At the r2SCAN level, the (210) surface of rock-salt RbF (Fm-3m) (ending in RbF over RbF, from the bulk band edges) shows a CBM depth below vacuum of -0.12 eV.
At the HSE06 level, a BeGeN2(110) slab (Pna21) (outermost layer GeN, subsurface GeN and BeN, from the bulk band edges) shows a CBM depth below vacuum of 1.88 eV.
According to r²SCAN+rVV10, a Ba10Bi4O3(101) slab (I4/mmm) (outermost layer a half-occupied layer of BaO, subsurface Ba, BaO and Ba) has a surface energy γ of 0.56 J m-2.
According to r²SCAN with HSE06 band edges, a bismuth dopant on a lead site in PbZrO3 (Pbam) (site 4h at 0.19 0.12 0.5, in the growth that favours it most) has a ΔHf (EF = E_VBM + Eg/2) of -0.03 eV.
According to r2SCAN, the (011) surface of CuMnCrO4 (Imma) (ending in half a plane of Mn over Cu) has a local magnetic moment of the topmost Mn atoms of 3.77 Bohr magnetons.
At the r²SCAN+rVV10 level, C6H6CdN4O4 (P-1) shows an electron affinity of the monolayer of 3.43 eV, a single-layer thickness (outermost atoms, center to center) of 5.61 Å, a bulk layer spacing d of 6.13 Å and a closest interlayer contact distance of 1.70 Å.
According to r²SCAN with HSE06 band edges, a magnesium dopant on a sodium site in NaW2O5(AsO4) (P212121) (remark: further charges may be stable) has a number of unpaired spins in charge state +1 of 0.00 and a number of unpaired spins in charge state 0 of 1.
According to r²SCAN+U, a VP2O7(001) slab (P21) (outermost layer O (out of PO2), subsurface PO (out of PO2) and O, from the bulk band edges) has a CBM depth below vacuum of 7.85 eV.
At the r2SCAN level, a Fe3Co(100) slab (P4/mmm) (outermost layer FeCo, subsurface 2 Fe) shows a vacuum work function of 4.85 eV.
At the r2SCAN level, a layered hexagonal MgMoN2(10-10) slab (outermost layer Mo (out of MoN2), subsurface 2 N (out of MoN2) and 2 Mg) shows an energy of the lowest unoccupied surface state below the CBM of 1.05 eV and an isotropic part of the surface stress tensor (positive for tension) of 3.5 N/m.
At the r²SCAN with HSE06 band edges level, Ba on K's site in KLiYF5 (P21/c) shows an E_ZPL (hole capture, initial charge 0) of 8.70 eV, a lattice reorganization energy λ (h⁺ capture, initial q = 0) of 1.82 eV, a ⟨ħω⟩ (h⁺ capture, initial q = 0) of 39 meV, a lower bound on the electron–phonon coupling strength (Huang–Rhys S) for hole capture at defect charge 0 of 47.0, a classical activation energy for non-radiative capture of a hole by the defect with charge 0 of 6.50 eV and a peak photon energy emitted if hole capture by the 0 charge state is radiative of 6.88 eV.
At the r2SCAN level, Pd as a dilute alloying solute in Co3Ga2Ge (Cmmm) (remark: it replaces Co; with a chemical potential of -0.14 eV for the replaced atom) shows an impurity solution energy relative to its pure element of -0.48 eV.